Computed values

Formula; System; Functional; Remark; Result
defect complex of an oxygen vacancy and an added nitrogen atom near the a-Al2O3/a-InGaZnO4 heterointerface; d_int = 1.4 Å (in a-Al2O3, from interface #2); HISS; "one site in one model; includes a wider rearrangement of the stack; the same calculation in HSE06 missed its lab check"; +3/0 trap level above the valence band edge of amorphous InGaZnO4 1.71 eV
V_O near the a-SiO2/a-InGaZnO4 interface, model 2; 0.5 Å from interface 1 in a-InGaZnO4, coordinated by 1 In, 1 Si and 1 Zn; HISS; "one site in one model; a metastable level in HSE06; the glass itself may hold the carrier; includes a wider rearrangement of the stack; not converged with the cell's size; the same calculation in HSE06 missed its lab check"; +1/0 trap level above the valence band edge of amorphous InGaZnO4 3.09 eV
interstitial hydrogen near the interface between amorphous HfO2 and the underlying amorphous InGaZnO4; z = 1.8 Å into a-HfO2 (z = 0 at interface 1), nearest bonded atoms 1 O at q = +1, 1 In and 1 Zn at q = -1; r2SCAN; "one site in one model; one charge is only metastable; its depth differs with its charge; the same calculation in HSE06 missed its lab check"; +1/-1 trap level above the valence band edge of amorphous InGaZnO4 2.98 eV